Relaxed structures from a DFT study of a free-standing 2.96 nm thick (101) film of Al3Hf (I4/mmm); D022 structure, 33 atomic layers, both faces Al-terminated and cut 0.90 Å above the next Al layer

They can include metastable forms, forms that only their symmetry keeps from distorting, and reference structures, such as a clean host or a free molecule. Many lattices were held, and may come from another functional.

A film (25 Al and 8 Hf atoms), relaxed in PBEsol:
33
Lattice="3.919 0 0 1.9595 4.839 0 0 0 43.7" pbc="T T F"
Al 1.959 2.787 7.698
Al 3.919 4.304 8.48
Hf 3.919 1.399 9.244
Al 1.959 3.415 10.285
Al 1.959 0.645 11.102
Al 3.919 2.604 12.006
Hf 1.959 4.639 12.893
Al 1.959 1.815 13.805
Al 3.919 3.849 14.688
Al 3.919 1.026 15.586
Hf 1.959 3.055 16.475
Al 1.959 0.244 17.378
Al 3.919 2.271 18.267
Al 1.959 4.303 19.166
Hf 1.959 1.494 20.059
Al 3.919 3.525 20.955
Al 3.919 0.715 21.85
Al 1.959 2.745 22.745
Hf 3.919 4.776 23.641
Al 3.919 1.967 24.534
Al 1.959 3.999 25.433
Al 1.959 1.186 26.322
Hf 3.919 3.214 27.225
Al 3.919 0.404 28.114
Al 1.959 2.42 29.012
Al 3.919 4.454 29.895
Hf 3.919 1.63 30.807
Al 1.959 3.666 31.694
Al 1.959 0.786 32.598
Al 3.919 2.855 33.415
Hf 3.919 0.031 34.456
Al 1.959 1.966 35.22
Al 3.919 3.483 36.002

A film (25 Al and 8 Hf atoms), relaxed in r2SCAN:
33
Lattice="3.919 0 0 1.9595 4.839 0 0 0 43.7" pbc="T T F"
Al 1.959 2.838 7.696
Al 3.919 4.292 8.505
Hf 3.919 1.397 9.228
Al 1.959 3.409 10.286
Al 1.959 0.653 11.103
Al 3.919 2.606 12.006
Hf 1.959 4.642 12.893
Al 1.959 1.822 13.802
Al 3.919 3.866 14.691
Al 3.919 1.035 15.585
Hf 1.959 3.061 16.475
Al 1.959 0.249 17.376
Al 3.919 2.276 18.266
Al 1.959 4.306 19.165
Hf 1.959 1.496 20.058
Al 3.919 3.525 20.954
Al 3.919 0.715 21.85
Al 1.959 2.744 22.746
Hf 3.919 4.773 23.642
Al 3.919 1.963 24.535
Al 1.959 3.993 25.434
Al 1.959 1.181 26.324
Hf 3.919 3.209 27.225
Al 3.919 0.395 28.115
Al 1.959 2.404 29.009
Al 3.919 4.447 29.898
Hf 3.919 1.627 30.807
Al 1.959 3.663 31.694
Al 1.959 0.777 32.597
Al 3.919 2.861 33.414
Hf 3.919 0.034 34.472
Al 1.959 1.977 35.195
Al 3.919 3.432 36.004
